[LAK on r²SCAN geometries] a-InGaZnO₄, Ga atom (bonded to 4 O; 3.73 Å from the defect) at an O vacancy (charge 0; the missing O was bonded to 3 In and 1 Zn; nearest metals In at 1.7 Å, Zn at 1.7 Å, In at 2.3 Å, In at 2.6 Å and Ga at 3.6 Å) (remark: such values missed their lab check; a learned potential made the glass): ⁷¹Ga QCC (C_Q) = 11.0 MHz
[HISS] 4H-silicon carbide, manganese dopant on a silicon site (MnSi), at a cubic (k) Si lattice site, total spin moment 3 μB in the 0 charge state and 4 μB in the -1 charge state (remark: such barriers missed their lab check, and real ones can be far lower): ΔEb for e⁻ capture (Marcus), initial charge state 0 = 2.08 eV, Marcus activation energy for hole capture by the defect in charge state -1 = 1.12 eV
[ωB97X-D3(BJ)] gaseous Ta(NtBu)(NMe2)3⁻, doublet, anion of: (tert-butylimido)tris(dimethylamido)tantalum (remark: the ion is at best metastable): lowest integrated Hirshfeld spin density on a dimethylamido (NMe2) ligand = 0.04, highest sum of Hirshfeld atomic spin populations over one dimethylamido ligand = 0.10
[DFT-r2SCAN] diamond (carbon), mercury substitutional (HgC), total spin moment of 3 μB in the +1 charge state and 2 μB in the 0 charge state (remark: the spin is unsure; such values missed their lab check): Franck–Condon energy EFC in final charge state +1, from the ground-state geometry of initial charge state 0 = 0.17 eV, SHR in charge state +1, from the geometry of charge state 0 = 4.5, effective phonon energy at charge +1, +1/0 configuration coordinate = 36 meV, Franck–Condon energy EFC in final charge state 0, from the ground-state geometry of initial charge state +1 = 0.12 eV, SHR in charge state 0, from the geometry of charge state +1 = 3.6, effective phonon energy at charge 0, +1/0 configuration coordinate = 34 meV
[HISS] a regular Ga-O bond near the interface of Al2O3 on GaN(0001), 0.1 Å into the amorphous Al2O3 from interface 1, the Ga face, (0001), of GaN against Al2O3, total charge 0, reaction: Ga-O + H2 → Ga-H + H-O (remark: one path at one site in one model; not checked against measurements): activation energy of the forward reaction = 0.92 eV, activation energy for the reverse reaction, Ea,r = 0.43 eV, ΔE_rxn = 0.48 eV
[a collision-limit estimate on ωB97M-V//PBE0-D3(BJ) with Lindemann falloff] gas-phase reaction BH2OH → BH2O + H (remark: not checked against measurements): log10 of the upper-bound rate coefficient in s⁻¹ (300 °C, 100 Pa N₂ buffer gas) = -24.1
[LAK on r²SCAN geometries] a-InZnO (In:Zn = 1:1), In atom (bonded to 5 O; 3.76 Å from the defect) at an O vacancy (charge +2; the missing O was bonded to 4 In; nearest metals In at 2.1 Å, In at 2.3 Å, In at 2.3 Å, In at 2.6 Å and Zn at 3.0 Å) (remark: such values missed their lab check, which had only other elements; a learned potential made the glass): ¹¹⁵In quadrupolar coupling constant C_Q = -193 MHz
[LAK on r²SCAN geometries] amorphous phase of In-Ga-Zn-O with 1:3:6 cation stoichiometry, O atom (bonded to 1 In and 2 Ga at 1.82 to 2.13 Å), sample 4, generated by quenching, no defect introduced (remark: such values missed their lab check; a learned potential made the glass): C_Q(¹⁷O) = 4.46 MHz
[HSE06 on r²SCAN geometries] amorphous phase of In-Ga-Zn-O with 1:2:1 cation stoichiometry, O atom (bonded to 2 In, 1 Ga and 1 Zn; 3.42 Å from the defect) at an O vacancy holding one H (charge +1; as H on metal; the missing O was bonded to 2 In and 1 Ga; nearest metals In at 2.0 Å, In at 2.1 Å, Ga at 3.0 Å, In at 3.3 Å and Zn at 3.3 Å) (remark: such values missed their lab check; a learned potential made the glass): C_Q(¹⁷O) = 2.71 MHz
[optB88-vdW//rev-vdW-DF2] CH₃CCH₃(ads) → CH₃CCH₂(ads) + H(ads) on C54-TiSi₂(131) (Si/Ti termination, a < b < c) (remark: the same calculation in rev-vdW-DF2 missed its lab check): forward activation barrier from the adsorbed reactant = 0.51 eV
[DFT-r2SCAN] beta-gallium(III) oxide in C2/m, tin at an interstitial site (Snᵢ), lowest-energy structure on the migration pathway (remark: a rival form or path lies close; not checked against measurements): lowest principal elastic dipole moment at charge +2 and EF = Ev (positive sign: defect expands the lattice) = 22.5 eV, second-largest principal value of the elastic dipole tensor Pij at q = +2 with the Fermi level at the valence band edge (positive sign for expansion) = 30.3 eV, maximum eigenvalue of the elastic dipole tensor Pij for q = +2 and EF = E_VBM (positive = expansive) = 33.6 eV
[r²SCAN-D4//ωB97X-D3(BJ)] dissociative attachment process e + CrO₂F → O⁻ + CrOF in the gas phase (remark: not checked against measurements): Eth (thermochemical, 0 K) = 3.65 eV